First-principles data

Calculations on iridium at the molybdenum position (Ir(Mo)) in 2H-MoTe2 (P63/mmc, hexagonal) with r²SCAN+rVV10 with HSE06 band edges (remark: a further charge may be stable) yield a q_max (stable charge states) of 1 e and a lowest thermodynamically stable charge state of -1 e.

Calculations on a pair made of fluorine at the oxygen position and lanthanum at the hafnium position (F(O)–La(Hf)) in ferroelectric orthorhombic HfO2 (charge -1, spin 1/2, on the O site with 3 Hf at a mean 2.10 Å, about C1 symmetry, nucleus: Hf with 7 O at 2.06 to 2.22 Å, 3.36 Å from the atom with the most spin) with r²SCAN on HSE06 geometries (remark: hardly checked against measurements for such a metal; this charge is never the stable one; the electron may be partly the host's own; the orbital term is left out, and may be large; the isotropic part lacks core polarization) yield an isotropic hyperfine coupling constant of ¹⁷⁷Hf of 26.0 MHz and a ¹⁷⁷Hf anisotropic hyperfine parameter b (A∥ = a + 2b) of -0.87 MHz.

With LAK on r²SCAN geometries, we obtain for a Ga atom (bonded to 5 O; 3.99 Å from the defect) at interstitial H (charge +1; as a hydroxyl; nearest metals Zn at 2.4 Å, Zn at 2.4 Å, In at 2.5 Å, In at 2.6 Å and Ga at 2.7 Å) in non-crystalline In–Ga–Zn oxide with [In]:[Ga]:[Zn] = 2:1:2 (remark: such values missed their lab check; a learned potential made the glass; the sign means little, as η is near 1) a quadrupole interaction constant C_Q of the ⁷¹Ga nucleus of -22.3 MHz.

Calculations on the reaction Ni(iPr-amd)2(g) + 2 SiH4(g) → NiSi2(s) + 2 CH3CH(CH3)NCHCH3(g) + 2 CH3CHCH2(g) + H2(g) + 2 NH3(g) (iPr-amd: N,N'-diisopropylacetamidinate) with r²SCAN+rVV10//rev-vdW-DF2 (remark: this method missed its lab check, putting depositions too far uphill) yield an electronic energy change of the reaction, ΔE of -1.69 eV, a reaction Gibbs energy at 200 °C with all gaseous species at partial pressures of 1 bar of -4.81 eV, a reaction Gibbs energy at 300 °C with all gaseous species at partial pressures of 1 bar of -5.48 eV and a reaction Gibbs energy at 400 °C with all gaseous species at partial pressures of 1 bar of -6.15 eV.

With LAK on r²SCAN geometries, we obtain for an In atom (bonded to 6 O; 2.69 Å from the defect) at interstitial H (charge -1; as H on metal; nearest metals Ga at 1.6 Å, In at 2.0 Å, Ga at 2.7 Å, In at 2.7 Å and Ga at 3.3 Å) in amorphous In-Ga oxide (In:Ga = 1:1) (remark: such values missed their lab check, which had only other elements; a learned potential made the glass; usually not the lowest form at this charge) a quadrupole coupling constant C_Q of ¹¹⁵In of 184 MHz.

With r2SCAN, we obtain for a Ga atom (bonded to 4 O; 2.83 Å from the defect) at an O vacancy (charge 0; the missing O was bonded to 1 In and 2 Ga; nearest metals Ga at 1.8 Å, In at 1.8 Å, Ga at 2.8 Å, Ga at 3.3 Å and Zn at 3.3 Å) in amorphous In-Ga-Zn oxide (In:Ga:Zn = 1:3:2) (remark: not checked against measurements; a learned potential made the glass; with the core hole its sign may differ) an initial-state gallium 1s core-electron binding energy minus its mean value in the film without defects of 0.20 eV and a Ga 1s binding energy shift without final-state effects, relative to the same atom in the absence of the defect of -0.27 eV.

With one-shot HSE06 on r²SCAN+rVV10 orbitals and geometries, we obtain for a vacuum-separated Hf0.5Zr0.5O2 (100) slab containing 8 cation planes and constructed from the tetragonal structure (space group P42/nmc) (hkl for a 3.6 × 3.6 × 5.2 Å cell, Hf/Zr planes alternating, 1 × (O → 2 Cl) per face per 37 Å²) (remark: not checked against measurements) a specific surface energy (mean of both faces, relative to the crystal and free HCl and H2O at 0 K) of 0.4 J/m^2, a relative energy (references: monoclinic P21/c bulk, free HCl and free H2O, 0 K) of 245.9 meV per cation and a bulk energy of the parent phase with respect to monoclinic P21/c bulk of 125.5 meV per cation.

With r²SCAN ΔSCF on HSE06 geometries, we obtain for a Ga atom (bonded to 3 O at 1.83 to 1.94 Å and 1 In at 2.64 Å; 2.3 Å from the defect's centre; 6.8 Å into the amorphous InGaZnO4 from the other interface) at an O vacancy with added 2 H (charge +2; 5.1 Å into the amorphous InGaZnO4 from the interface) in a stack of amorphous HfO2 on amorphous InGaZnO4 (remark: atoms' shifts narrowly missed their lab check; one small model of the interface; includes a wider rearrangement of the stack; the passivant doesn't stay bonded at the defect) a gallium 2p binding energy minus its average over the interior of the amorphous InGaZnO4 lacking the defect of 0.17 eV.